Relaxed structures from a DFT study of a Si vacancy near the interface of nitrided SiO2 on Si0.75Ge0.25(110) strained to Si

They can include metastable forms and reference structures, such as a clean host or a free molecule. Learned potentials proposed many of the starting structures, and made any amorphous part.

A periodic cell (Ge24H4N8O68Si130, charge +4), relaxed in r2SCAN:
234
Lattice="10.8886 0 0 0 11.5491 0 -0.7137 -0.4219 31.6983" pbc="T T T"
Si 1.343 7.775 0.473
Si 2.544 5.635 0.648
Si 7.778 1.763 0.849
Si 7.958 5.51 0.897
Si 6.664 7.486 0.885
Si 2.825 9.539 0.859
Si 6.543 11.351 0.902
Si 7.947 9.441 0.997
Si 1.214 11.341 0.974
Si 2.34 1.871 1.055
Si 6.517 3.689 1.129
Si 1.058 3.864 1.076
Ge 10.797 7.604 2.582
Si 9.3 1.782 2.708
Si 3.779 5.714 2.73
Si 9.315 5.701 2.805
Si 3.773 1.748 2.926
Si 10.597 3.746 2.938
Ge 5.302 7.53 2.853
Si 3.941 9.505 2.892
Si 9.327 9.508 2.884
Si 5.233 11.419 2.871
Si 10.704 11.407 2.882
Ge 5.11 3.73 2.994
Si 7.954 1.807 4.685
Si 2.479 5.67 4.709
Si 1.12 7.574 4.701
Si 6.623 3.75 4.825
Si 1.133 3.757 4.796
Si 7.986 5.673 4.762
Si 6.598 7.554 4.845
Ge 2.505 9.496 4.797
Ge 7.975 9.486 4.84
Si 6.587 11.46 4.791
Ge 2.455 1.769 4.882
Si 1.061 11.407 4.855
Ge 9.262 1.798 6.71
Si 5.274 3.752 6.745
Si 3.897 5.66 6.656
Si 9.309 5.7 6.71
Si 5.225 7.585 6.745
Si 10.688 7.578 6.68
Ge 3.899 1.812 6.822
Ge 10.696 3.771 6.76
Si 3.886 9.514 6.753
Si 9.297 9.48 6.828
Si 5.272 11.405 6.753
Si 10.632 11.388 6.784
Ge 2.453 5.668 8.572
Ge 1.129 -0.115 8.717
Si 7.914 1.801 8.711
Si 6.557 3.754 8.691
Ge 7.956 5.669 8.674
Si 1.129 7.643 8.674
Si 6.512 7.562 8.713
Si 2.536 9.504 8.679
Si 6.594 11.417 8.698
Si 2.521 1.807 8.764
Si 1.156 3.696 8.761
Si 7.925 9.475 8.756
Si 9.292 1.8 10.62
Si -0.188 7.635 10.63
Si -0.237 -0.124 10.676
Ge 5.243 -0.14 10.681
Si 3.807 1.823 10.714
Si -0.202 3.687 10.656
Ge 5.206 3.761 10.663
Ge 9.358 5.67 10.659
Si 5.187 7.562 10.668
Si 3.797 9.455 10.654
Si 9.297 9.514 10.665
Si 7.924 1.792 12.527
Si 1.19 3.708 12.539
Ge 2.576 5.684 12.479
Si 1.146 -0.111 12.581
Si 6.575 3.726 12.605
Ge 7.951 5.663 12.647
Si 1.158 7.64 12.554
Si 6.525 7.567 12.601
Si 2.522 9.535 12.615
Ge 7.945 9.501 12.638
Si 6.57 -0.095 12.676
Si 2.524 1.777 12.674
Ge -0.191 -0.15 14.545
Ge 9.282 1.835 14.492
Si 5.238 3.655 14.511
Si -0.206 3.766 14.455
Ge 3.969 5.663 14.482
Si -0.181 7.578 14.531
Si 3.901 9.568 14.534
Si 3.859 1.765 14.636
Si 9.348 5.68 14.58
Si 5.27 7.655 14.561
Si 9.318 9.483 14.618
Si 5.292 -0.114 14.665
Si 1.107 3.728 16.356
Si 6.551 3.704 16.414
Si 2.499 5.59 16.358
Ge 1.277 7.627 16.421
Si 6.676 7.679 16.442
Si 2.429 1.801 16.533
Ge 7.963 1.795 16.548
Ge 7.929 5.644 16.519
Si 2.582 9.6 16.46
Si 1.081 -0.125 16.564
Si 8.102 9.515 16.645
Si 6.6 -0.182 16.677
Si 3.923 5.656 18.19
Si 5.242 7.58 18.24
Si 5.252 3.724 18.327
Si -0.138 3.777 18.319
Si 9.433 5.712 18.341
Si 0.013 7.5 18.402
Si 3.731 1.817 18.48
Si 9.347 1.882 18.477
Si 3.782 9.406 18.473
Si -0.237 -0.075 18.56
Si 5.104 -0.099 18.579
Si 9.477 9.384 18.629
O 0.974 4.002 19.513
O 6.356 4.052 19.521
O 3.207 5.828 19.645
O 2.743 8.891 19.638
H 8.467 1.938 19.677
O 5.947 7.496 19.703
O 0.759 0.22 19.819
O 9.063 5.935 19.94
N 0.657 7.101 19.996
O 8.627 9.02 19.98
O 5.654 0.436 20.07
N 3.178 1.411 20.112
Si 1.859 8.083 20.776
Si 1.676 1.047 20.866
Si 10.287 6.344 20.988
Si 4.641 1.307 21.065
Si 6.024 4.063 21.135
Si 1.059 3.926 21.154
O 4.962 2.871 21.29
Si 3.456 5.691 21.26
Si 5.922 7.158 21.295
O 0.898 2.345 21.463
N 5.2 5.566 21.535
Si 8.549 8.474 21.529
O 1.122 9.268 21.596
O 2.527 4.424 21.659
O 7.439 7.322 21.741
N -0.219 4.882 21.811
O 7.352 3.57 21.919
N 2.838 7.175 21.907
O 9.852 7.591 21.931
O 2.034 0.123 22.116
O 5.146 8.323 22.107
O 8.294 9.789 22.392
O 4.693 0.671 22.526
O 8.25 0.918 22.555
Si 1.717 10.235 22.751
Si 7.82 2.437 23.025
Si 3.816 8.139 23.02
O 3.082 9.549 23.282
Si 10.021 4.511 23.396
Si 8.048 11.042 23.369
O 9.193 3.109 23.585
Si 5.522 0.777 23.925
O 6.482 2.13 23.95
O 9.001 5.675 23.853
O 0.653 10.441 23.903
O 6.538 11.06 23.963
O 0.509 4.482 24.258
O 4.238 7.556 24.464
O 9.055 10.856 24.605
O 6.768 6.867 24.718
O 4.41 0.694 25.104
Si -0.332 10.636 25.142
Si 8.179 6.185 25.164
Si 5.355 6.978 25.499
Si 0.954 5.205 25.628
O 0.818 6.839 25.58
O 4.861 5.513 25.908
O 9.072 7.333 25.867
O 0.054 0.426 25.97
O 2.415 4.654 26.05
H 7.902 5.064 26.069
O -0.17 9.326 26.087
Si -0.338 7.734 26.344
Si 4.134 -0.069 26.508
O 4.933 10.098 26.487
O -0.217 4.779 26.669
Si 3.854 4.687 26.824
O 5.563 7.734 26.93
O 2.602 11.096 26.926
O 4.649 3.283 27.039
Si -0.434 0.825 27.456
O 8.963 0.189 27.608
Si 5.615 9.187 27.621
O 4.756 0.795 27.72
O -0.44 2.404 27.711
O 7.129 9.712 27.837
O -0.225 7.436 27.938
Si -0.174 3.955 28.037
Si 4.851 2.286 28.294
O 3.602 5.327 28.304
Si 1.888 10.759 28.352
O 0.599 0.157 28.524
Si 8.2 10.673 28.547
O 1.507 9.209 28.63
O 1.273 4.189 28.704
O 9.618 4.566 29.065
O 4.81 9.242 29.066
O 6.201 2.295 29.199
Si 0.727 7.882 29.15
O 9.334 9.722 29.209
O 3.637 2.683 29.275
Si 2.342 5.234 29.318
O 1.801 6.735 29.5
O 2.952 11.081 29.558
O 7.455 -0.014 29.706
O 8.614 2.398 29.993
Si 7.274 1.529 30.153
Si 4.005 10.038 30.233
Si 9.132 3.86 30.422
H 2.639 0.989 30.685
N -0.101 8.027 30.688
Si 9.664 9.333 30.728
Si 3.429 3.087 30.815
N 2.665 4.643 30.915
O 8.077 4.818 31.196
O 4.979 10.915 31.188
O 3.148 9.093 31.262
N 2.598 1.729 31.387
O -0.52 3.542 31.401
H 5.035 7.08 31.409
O 8.286 8.916 31.447
O 4.867 3.311 31.502
O -0.584 10.646 31.46

A periodic cell (Ge24H4N8O68Si130, net moment 2 μB), relaxed in r2SCAN:
234
Lattice="10.8886 0 0 0 11.5491 0 -0.7137 -0.4219 31.6983" pbc="T T T"
Si 1.343 7.782 0.519
Si 2.519 5.649 0.683
Si 7.752 1.78 0.877
Si 7.949 5.519 0.931
Si 6.675 7.5 0.914
Si 2.804 9.552 0.888
Si 6.537 11.349 0.932
Si 7.951 9.46 1.026
Si 1.228 11.358 0.998
Si 2.33 1.894 1.088
Si 1.061 3.868 1.106
Si 6.503 3.703 1.155
Ge 10.783 7.616 2.617
Si 9.302 1.793 2.731
Si 3.768 5.733 2.75
Si 9.304 5.706 2.836
Si 3.775 1.756 2.948
Ge 5.293 7.549 2.876
Si 3.939 9.514 2.908
Si 9.333 9.521 2.904
Si 5.217 11.438 2.887
Si 10.702 11.428 2.898
Ge 5.09 3.755 3.012
Si 10.585 3.767 2.957
Si 7.936 1.823 4.699
Si 2.482 5.689 4.732
Si 1.116 7.58 4.73
Si 1.128 3.771 4.814
Si 7.974 5.692 4.795
Ge 2.493 9.514 4.817
Si 6.582 11.467 4.802
Ge 2.455 1.798 4.901
Si 6.608 3.765 4.853
Si 6.59 7.563 4.868
Ge 7.966 9.507 4.859
Si 1.063 11.434 4.873
Ge 9.232 1.833 6.734
Si 3.856 5.673 6.687
Si 9.307 5.707 6.734
Si 10.689 7.596 6.714
Ge 3.898 1.828 6.849
Si 5.259 3.787 6.775
Ge 10.694 3.78 6.787
Si 5.216 7.588 6.767
Si 3.886 9.52 6.772
Si 9.312 9.501 6.83
Si 5.268 11.421 6.769
Si 10.62 11.424 6.794
Ge 1.136 -0.114 8.721
Si 6.602 -0.108 8.714
Si 7.866 1.861 8.735
Si 1.17 3.733 8.748
Ge 2.595 5.645 8.742
Ge 7.933 5.689 8.691
Si 1.17 7.586 8.663
Si 6.536 7.619 8.722
Si 2.529 9.489 8.694
Si 7.951 9.507 8.748
Si 2.507 1.825 8.784
Si 6.471 3.811 8.77
Si 9.288 1.812 10.62
Si -0.149 7.616 10.618
Si 3.838 9.476 10.646
Si -0.237 -0.119 10.675
Ge 5.228 -0.11 10.682
Si 3.817 1.854 10.722
Si -0.183 3.684 10.653
Ge 5.005 3.935 10.732
Ge 9.366 5.664 10.66
Si 5.214 7.585 10.655
Si 9.327 9.504 10.664
Ge 2.747 5.554 12.283
Si 7.908 1.82 12.519
Si 1.201 3.701 12.548
Si 1.249 7.531 12.505
Si 1.159 -0.152 12.576
Si 6.537 3.741 12.577
Ge 7.938 5.671 12.637
Si 6.544 7.602 12.577
Si 2.534 9.489 12.589
Ge 7.973 9.508 12.64
Si 6.585 -0.09 12.662
Si 2.512 1.75 12.665
Si -0.2 3.754 14.44
Ge 3.94 5.643 14.44
Ge -0.182 -0.152 14.537
Ge 9.286 1.825 14.477
Si 5.247 3.663 14.514
Si -0.134 7.55 14.471
Si 5.267 7.631 14.53
Si 3.909 9.547 14.519
Si 5.298 -0.125 14.648
Si 3.874 1.758 14.619
Si 9.361 5.667 14.555
Si 9.363 9.46 14.592
Si 1.123 3.723 16.34
Si 2.518 5.59 16.342
Si 6.565 3.683 16.411
Ge 1.291 7.608 16.394
Si 6.678 7.655 16.414
Si 2.588 9.592 16.449
Si 1.107 -0.132 16.549
Si 2.437 1.808 16.512
Ge 7.959 1.782 16.526
Ge 7.933 5.64 16.494
Si 8.113 9.491 16.609
Si 6.621 -0.212 16.657
Si 3.94 5.638 18.167
Si 5.232 7.567 18.208
Si 5.235 3.718 18.305
Si -0.14 3.776 18.287
Si 9.45 5.701 18.311
Si 3.766 1.783 18.442
Si 9.366 1.87 18.443
Si 0.007 7.504 18.365
Si -0.233 -0.075 18.533
Si 5.105 -0.109 18.549
Si 3.81 9.386 18.451
Si 9.496 9.379 18.595
O 0.977 3.983 19.502
O 6.353 4.011 19.52
O 3.21 5.846 19.633
O 2.754 8.915 19.646
H 8.499 1.943 19.654
O 5.967 7.462 19.677
O 0.751 0.21 19.822
O 9.072 5.933 19.926
N 0.665 7.097 19.977
O 8.637 9.035 19.969
O 5.654 0.405 20.075
N 3.182 1.412 20.105
Si 1.864 8.08 20.744
Si 1.683 1.044 20.839
Si 4.64 1.287 21.042
Si 10.298 6.342 20.952
Si 1.066 3.915 21.127
Si 6.017 4.044 21.115
Si 3.458 5.688 21.23
O 4.977 2.843 21.331
Si 5.931 7.139 21.256
O 0.908 2.34 21.47
N 5.202 5.552 21.527
Si 8.557 8.463 21.494
O 2.529 4.424 21.648
O 1.122 9.247 21.602
O 7.44 7.32 21.734
N -0.207 4.881 21.804
O 7.354 3.578 21.921
N 2.838 7.169 21.897
O 9.852 7.576 21.918
O 2.026 0.122 22.109
O 5.158 8.304 22.088
O 8.304 9.767 22.391
O 4.691 0.65 22.519
O 8.252 0.912 22.538
Si 1.729 10.228 22.729
Si 7.822 2.434 23.002
Si 3.822 8.13 22.987
O 3.101 9.549 23.26
Si 8.057 11.032 23.342
Si 10.026 4.508 23.37
O 9.197 3.102 23.572
Si 5.526 0.763 23.904
O 6.492 2.114 23.942
O 8.998 5.662 23.85
O 0.69 10.428 23.916
O 6.551 11.051 23.955
O 0.493 4.482 24.271
O 4.243 7.568 24.451
O 9.074 10.866 24.578
O 6.76 6.848 24.725
O 4.427 0.684 25.101
Si -0.321 10.632 25.128
Si 8.175 6.169 25.156
Si 5.343 6.985 25.495
Si 0.935 5.196 25.645
O 0.805 6.832 25.609
O 4.831 5.528 25.919
O 9.06 7.318 25.869
O 0.056 0.417 25.968
O 2.4 4.646 26.062
H 7.9 5.047 26.061
O -0.191 9.319 26.075
Si -0.356 7.732 26.36
Si 4.142 -0.062 26.513
O 4.957 10.114 26.509
O -0.235 4.769 26.686
Si 3.837 4.694 26.845
O 5.562 7.744 26.924
O 2.611 11.085 26.922
O 4.646 3.299 27.06
Si -0.433 0.813 27.458
O 8.969 0.171 27.605
Si 5.62 9.188 27.644
O 4.741 0.818 27.72
O -0.446 2.394 27.706
O 7.141 9.696 27.86
O -0.263 7.456 27.954
Si -0.184 3.943 28.058
Si 4.844 2.3 28.323
O 3.584 5.332 28.319
Si 1.898 10.749 28.356
O 0.614 0.157 28.516
O 1.495 9.203 28.61
Si 8.204 10.673 28.572
O 1.272 4.175 28.698
O 9.612 4.552 29.084
O 4.808 9.231 29.078
O 6.197 2.295 29.21
Si 0.702 7.89 29.172
O 9.345 9.738 29.233
O 3.629 2.696 29.295
Si 2.323 5.228 29.343
O 1.773 6.729 29.465
O 2.965 11.066 29.55
O 7.443 -0.001 29.698
O 8.603 2.398 29.994
Si 7.262 1.533 30.199
Si 4.001 10.023 30.262
Si 9.133 3.849 30.458
H 2.684 0.98 30.738
N -0.101 8.04 30.704
Si 3.419 3.101 30.846
Si 9.672 9.352 30.763
N 2.643 4.652 30.928
O 8.079 4.81 31.221
O 4.977 10.904 31.198
O 3.122 9.084 31.262
N 2.602 1.737 31.411
O -0.506 3.52 31.404
H 5.063 7.119 31.423
O 4.865 3.341 31.505
O 8.282 8.941 31.455
O -0.577 10.673 31.47

A periodic cell (Ge24H4N8O68Si130, charge +1, net moment 1 μB), relaxed in r2SCAN:
234
Lattice="10.8886 0 0 0 11.5491 0 -0.7137 -0.4219 31.6983" pbc="T T T"
Si 1.338 7.759 0.502
Si 2.511 5.626 0.669
Si 7.748 1.754 0.864
Si 7.935 5.492 0.923
Si 6.66 7.472 0.916
Si 2.798 9.528 0.876
Si 6.532 11.325 0.923
Si 7.938 9.43 1.02
Si 1.219 11.33 0.988
Si 2.316 1.869 1.071
Si 6.492 3.672 1.143
Si 1.052 3.847 1.092
Ge 10.777 7.586 2.603
Si 9.296 1.759 2.712
Si 3.759 5.703 2.738
Si 9.297 5.678 2.825
Si 3.757 1.719 2.937
Si 10.572 3.736 2.941
Ge 5.283 7.516 2.883
Si 3.933 9.482 2.899
Si 9.324 9.486 2.899
Si 5.209 11.406 2.878
Si 10.693 11.392 2.891
Ge 5.074 3.719 2.995
Si 7.933 1.783 4.676
Si 2.466 5.651 4.714
Si 1.108 7.549 4.719
Si 1.115 3.736 4.796
Si 6.606 3.727 4.82
Si 7.965 5.659 4.782
Ge 2.493 9.475 4.809
Si 6.574 11.431 4.791
Ge 2.432 1.753 4.892
Si 6.581 7.528 4.877
Ge 7.956 9.468 4.854
Si 1.045 11.379 4.871
Ge 9.252 1.775 6.694
Si 5.261 3.74 6.736
Si 3.857 5.632 6.657
Si 9.298 5.681 6.72
Si 10.681 7.562 6.705
Ge 3.892 1.79 6.827
Ge 10.68 3.745 6.765
Si 5.201 7.547 6.781
Si 3.878 9.486 6.77
Si 10.602 11.35 6.798
Si 5.263 11.385 6.758
Si 9.26 9.434 6.854
Si 7.925 1.778 8.702
Si 1.157 3.7 8.726
Si 6.569 3.727 8.666
Ge 2.558 5.616 8.675
Ge 7.936 5.666 8.686
Si 1.156 7.576 8.662
Si 2.527 9.466 8.696
Ge 1.128 11.41 8.717
Si 6.598 11.395 8.702
Si 2.506 1.798 8.76
Si 6.411 7.501 8.809
Si 7.872 9.414 8.786
Si 9.311 1.821 10.613
Si -0.165 3.707 10.641
Ge 5.236 3.712 10.63
Si -0.163 7.635 10.618
Si -0.239 -0.121 10.671
Si 3.819 1.803 10.696
Ge 9.366 5.675 10.657
Si 3.807 9.436 10.668
Si 9.301 9.507 10.66
Ge 5.242 11.381 10.678
Si 5.004 7.391 10.798
Ge 2.775 5.841 12.323
Si 7.939 1.812 12.514
Si 1.294 3.828 12.481
Si 1.18 7.668 12.549
Si 1.152 -0.062 12.574
Si 6.578 3.744 12.588
Ge 7.951 5.689 12.641
Si 6.51 7.589 12.606
Ge 7.948 9.503 12.632
Si 2.519 9.582 12.613
Si 6.586 -0.078 12.663
Si 2.539 1.831 12.654
Si -0.142 3.829 14.398
Ge -0.182 -0.115 14.534
Ge 9.326 1.888 14.46
Si 5.247 3.699 14.5
Ge 3.97 5.707 14.464
Si -0.165 7.608 14.513
Si 3.912 9.592 14.533
Si 3.878 1.796 14.619
Si 9.368 5.703 14.561
Si 5.288 7.685 14.582
Si 9.335 9.508 14.601
Si 5.306 -0.085 14.653
Si 1.132 3.763 16.331
Si 2.517 5.633 16.345
Si 6.565 3.727 16.404
Ge 1.295 7.654 16.404
Si 6.703 7.701 16.448
Si 2.438 1.844 16.511
Ge 7.981 1.841 16.508
Ge 7.94 5.674 16.5
Si 2.588 9.636 16.458
Si 1.1 -0.093 16.552
Si 8.118 9.547 16.629
Si 6.633 -0.155 16.657
Si 3.95 5.676 18.169
Si 5.24 7.606 18.225
Si 5.236 3.75 18.304
Si -0.131 3.81 18.285
Si 9.461 5.734 18.314
Si 3.762 1.816 18.446
Si 9.369 1.911 18.44
Si 0.013 7.539 18.375
Si 5.112 -0.066 18.548
Si -0.237 -0.039 18.542
Si 3.815 9.424 18.457
Si 9.504 9.414 18.61
O 0.988 4.006 19.495
O 6.352 4.039 19.516
H 8.485 1.996 19.636
O 3.215 5.872 19.629
O 2.76 8.943 19.644
O 5.959 7.503 19.695
O 0.755 0.242 19.82
O 9.078 5.963 19.922
N 0.672 7.124 19.978
O 8.639 9.056 19.971
O 5.662 0.444 20.069
N 3.185 1.433 20.102
Si 1.872 8.108 20.747
Si 1.687 1.069 20.845
Si 4.643 1.315 21.044
Si 10.303 6.367 20.957
Si 1.071 3.941 21.125
Si 6.019 4.068 21.116
Si 3.463 5.714 21.231
O 4.97 2.873 21.321
Si 5.934 7.166 21.274
O 0.911 2.366 21.467
N 5.205 5.577 21.527
Si 8.56 8.485 21.5
O 2.534 4.449 21.642
O 1.128 9.276 21.598
O 7.447 7.337 21.734
N -0.205 4.902 21.797
O 7.352 3.589 21.916
N 2.845 7.196 21.894
O 9.86 7.603 21.918
O 2.032 0.144 22.109
O 5.165 8.326 22.111
O 8.303 9.789 22.389
O 4.694 0.672 22.515
O 8.252 0.927 22.542
Si 1.73 10.251 22.734
Si 7.819 2.448 23.004
Si 3.822 8.15 23
O 3.097 9.567 23.27
Si 8.054 11.048 23.349
Si 10.025 4.522 23.366
O 9.196 3.118 23.566
O 8.999 5.678 23.841
Si 5.523 0.778 23.906
O 6.487 2.131 23.942
O 0.68 10.45 23.909
O 6.547 11.066 23.955
O 0.496 4.487 24.259
O 4.232 7.569 24.457
O 9.067 10.87 24.586
O 6.754 6.85 24.717
O 4.418 0.685 25.097
Si 8.172 6.177 25.149
Si -0.325 10.636 25.13
Si 5.338 6.978 25.493
Si 0.933 5.193 25.639
O 0.802 6.829 25.601
O 4.828 5.519 25.91
O 9.056 7.324 25.864
O 0.054 0.419 25.973
H 7.9 5.05 26.049
O 2.396 4.64 26.059
O -0.185 9.318 26.069
Si -0.356 7.731 26.352
Si 4.134 -0.07 26.505
O 4.942 10.1 26.498
O -0.239 4.762 26.676
Si 3.835 4.684 26.837
O 5.556 7.733 26.924
O 2.603 11.083 26.92
O 4.643 3.288 27.052
Si -0.438 0.809 27.462
O 8.965 0.163 27.609
Si 5.612 9.18 27.633
O 4.742 0.804 27.713
O -0.453 2.389 27.712
O 7.131 9.693 27.845
O -0.259 7.446 27.946
Si -0.192 3.941 28.05
Si 4.839 2.287 28.311
O 3.583 5.32 28.314
Si 1.891 10.743 28.353
O 0.606 0.149 28.521
O 1.491 9.197 28.612
Si 8.196 10.66 28.564
O 1.261 4.176 28.695
O 9.6 4.546 29.077
O 4.804 9.222 29.071
O 6.189 2.283 29.206
Si 0.703 7.879 29.163
O 9.328 9.716 29.229
O 3.619 2.678 29.282
Si 2.322 5.22 29.334
O 1.777 6.723 29.471
O 2.958 11.057 29.55
O 7.435 -0.019 29.697
O 8.596 2.383 29.989
Si 7.255 1.518 30.184
Si 3.994 10.009 30.252
Si 9.122 3.837 30.445
H 2.679 0.958 30.73
N -0.108 8.02 30.697
Si 3.41 3.08 30.832
Si 9.659 9.326 30.755
N 2.638 4.634 30.921
O 8.065 4.791 31.216
O 4.969 10.887 31.196
O 3.119 9.068 31.257
N 2.592 1.717 31.401
O -0.518 3.511 31.396
H 5.03 7.088 31.44
O 4.856 3.314 31.495
O 8.276 8.905 31.457
O -0.594 10.645 31.471

A periodic cell (Ge24H4N8O68Si130), relaxed in r2SCAN:
234
Lattice="10.8886 0 0 0 11.5491 0 -0.7137 -0.4219 31.6983" pbc="T T T"
Si 1.361 7.821 0.523
Si 2.533 5.687 0.687
Si 7.765 1.822 0.883
Si 7.964 5.56 0.929
Si 6.693 7.544 0.89
Si 2.82 9.596 0.891
Si 6.549 11.392 0.93
Si 7.967 9.505 1.02
Si 1.245 11.401 0.995
Si 2.348 1.934 1.093
Si 1.078 3.907 1.116
Si 6.518 3.746 1.163
Ge 10.797 7.665 2.613
Si 9.317 1.849 2.74
Si 3.787 5.782 2.756
Si 9.323 5.752 2.832
Ge 5.31 7.601 2.847
Si 3.961 9.571 2.909
Si 9.356 9.579 2.892
Si 5.242 11.496 2.894
Si 10.719 11.486 2.893
Si 3.788 1.806 2.958
Ge 5.107 3.804 3.025
Si 10.607 3.818 2.972
Si 7.975 1.903 4.727
Si 2.497 5.749 4.742
Si 1.128 7.635 4.724
Si 6.615 -0.01 4.811
Si 1.151 3.83 4.835
Si 7.998 5.741 4.795
Si 6.631 7.628 4.817
Ge 2.5 9.572 4.809
Ge 7.992 9.574 4.843
Si 1.069 -0.056 4.875
Ge 2.47 1.852 4.913
Si 6.62 3.825 4.871
Si 3.9 5.758 6.678
Si 9.321 5.753 6.744
Si 5.256 7.662 6.693
Si 10.691 7.651 6.701
Si 5.284 -0.073 6.767
Si 10.617 -0.055 6.793
Ge 9.278 1.938 6.779
Si 5.268 3.846 6.799
Si 3.896 9.58 6.757
Si 9.322 9.557 6.82
Ge 3.912 1.882 6.861
Ge -0.096 3.889 6.862
Si 1.17 7.683 8.642
Si 6.615 -0.078 8.714
Ge 1.121 -0.012 8.715
Ge 7.919 5.709 8.689
Si 6.533 7.652 8.66
Si 7.953 9.531 8.735
Si 2.504 9.601 8.662
Si 2.532 1.908 8.807
Si 7.859 1.907 8.757
Si 6.434 3.845 8.826
Si 1.337 3.913 8.848
Ge 2.823 5.944 8.839
Si 4.95 7.423 10.383
Si 9.303 1.826 10.62
Si -0.143 7.612 10.605
Si 3.814 9.469 10.597
Si 10.636 -0.122 10.67
Si -0.154 3.705 10.659
Ge 9.361 5.663 10.653
Si 9.316 9.488 10.652
Ge 5.231 11.403 10.677
Si 3.819 1.796 10.75
Ge 4.964 3.894 10.842
Ge 2.753 5.413 12.338
Si 6.363 7.454 12.417
Si 7.918 1.755 12.526
Si 1.274 7.448 12.477
Si 1.168 3.625 12.591
Si 6.545 3.654 12.611
Ge 7.891 5.624 12.608
Si 2.525 9.43 12.558
Ge 7.864 9.379 12.563
Si 1.135 11.33 12.57
Si 6.579 -0.153 12.652
Si 2.487 1.679 12.676
Si -0.145 7.477 14.437
Ge 9.264 1.747 14.492
Si 5.237 3.595 14.536
Si -0.249 3.689 14.455
Ge 3.916 5.563 14.482
Si 9.322 5.617 14.535
Si 5.228 7.558 14.47
Si 9.294 9.353 14.534
Si 3.888 9.487 14.495
Ge -0.236 11.301 14.51
Si 5.281 -0.186 14.637
Si 3.853 1.696 14.623
Si 1.083 3.66 16.346
Si 6.554 3.621 16.423
Si 2.477 5.525 16.36
Ge 1.26 7.55 16.378
Si 6.639 7.594 16.368
Si 2.569 9.527 16.432
Si 1.069 -0.212 16.525
Si 2.396 1.739 16.502
Ge 7.934 1.713 16.536
Ge 7.906 5.589 16.485
Si 8.085 9.418 16.584
Si 6.596 11.269 16.649
Si 3.907 5.586 18.171
Si 5.205 7.51 18.183
Si -0.175 3.725 18.294
Si 5.211 3.67 18.302
Si 9.422 5.656 18.308
Si 3.739 1.73 18.429
Si -0.018 7.456 18.358
Si 3.786 9.331 18.444
Si 5.079 -0.163 18.54
Si -0.253 -0.13 18.52
Si 9.341 1.81 18.451
Si 9.469 9.328 18.581
O 0.947 3.952 19.501
O 6.332 3.97 19.513
O 3.187 5.807 19.637
O 5.97 7.398 19.639
O 2.728 8.868 19.639
H 8.477 1.864 19.664
O 0.74 0.164 19.802
O 9.047 5.891 19.924
N 0.641 7.057 19.973
O 8.612 9.002 19.96
O 5.628 0.359 20.064
N 3.163 1.376 20.096
Si 1.84 8.038 20.742
Si 1.662 1.006 20.824
Si 10.274 6.306 20.948
Si 4.622 1.25 21.033
Si 1.044 3.878 21.126
Si 6.001 4.01 21.108
Si 3.437 5.65 21.234
Si 5.913 7.104 21.225
O 4.965 2.804 21.324
O 0.883 2.3 21.456
N 5.184 5.518 21.519
Si 8.536 8.436 21.487
O 2.509 4.382 21.649
O 1.1 9.209 21.6
O 7.412 7.299 21.726
N -0.224 4.85 21.806
O 7.343 3.554 21.912
N 2.814 7.13 21.9
O 9.827 7.543 21.91
O 5.126 8.278 22.031
O 2.007 0.088 22.094
O 8.297 9.744 22.386
O 4.678 0.618 22.513
O 8.249 0.893 22.532
Si 1.712 10.197 22.719
Si 7.815 2.415 22.995
Si 3.812 8.106 22.965
O 3.088 9.522 23.241
Si 8.051 11.012 23.336
Si 10.018 4.491 23.378
O 9.186 3.086 23.576
Si 5.519 0.746 23.893
O 6.484 2.096 23.93
O 8.994 5.648 23.861
O 0.683 10.409 23.913
O 6.545 11.034 23.948
O 0.488 4.475 24.276
O 4.26 7.569 24.43
O 9.068 10.852 24.573
O 6.771 6.856 24.73
O 4.424 0.688 25.096
Si -0.326 10.628 25.124
Si 8.179 6.168 25.166
Si 5.351 6.999 25.491
Si 0.938 5.202 25.642
O 0.81 6.839 25.603
O 4.833 5.547 25.919
O 9.069 7.314 25.875
O 0.051 0.421 25.956
O 2.404 4.654 26.059
H 7.896 5.052 26.077
O -0.192 9.323 26.081
Si -0.349 7.736 26.363
Si 4.147 -0.044 26.514
O 4.969 10.136 26.514
O -0.228 4.786 26.691
Si 3.84 4.711 26.844
O 5.564 7.766 26.918
O 2.617 11.101 26.92
O 4.655 3.32 27.061
Si -0.429 0.827 27.447
O 8.969 0.194 27.601
Si 5.629 9.207 27.645
O 4.742 0.842 27.718
O -0.433 2.409 27.698
O 7.15 9.713 27.867
O -0.25 7.467 27.958
Si -0.174 3.957 28.06
Si 4.855 2.322 28.324
O 3.586 5.355 28.315
Si 1.905 10.768 28.354
O 0.617 0.172 28.506
O 1.506 9.221 28.608
Si 8.213 10.696 28.574
O 1.281 4.191 28.703
O 9.625 4.568 29.087
O 4.817 9.257 29.079
O 6.212 2.313 29.207
Si 0.712 7.912 29.173
O 9.363 9.767 29.227
O 3.647 2.726 29.302
Si 2.33 5.249 29.345
O 1.78 6.75 29.471
O 2.97 11.093 29.548
O 7.458 0.022 29.705
O 8.618 2.42 30
Si 7.275 1.558 30.201
Si 4.012 10.056 30.261
Si 9.144 3.873 30.464
H 2.702 1.014 30.746
N -0.086 8.075 30.707
Si 9.691 9.39 30.761
Si 3.438 3.134 30.852
N 2.655 4.682 30.932
O 8.086 4.837 31.217
O 4.987 10.943 31.196
O 3.136 9.117 31.264
N 2.627 1.77 31.421
O -0.501 3.552 31.419
H 5.1 7.163 31.385
O 8.298 8.986 31.449
O 4.883 3.385 31.511
O -0.557 10.712 31.464
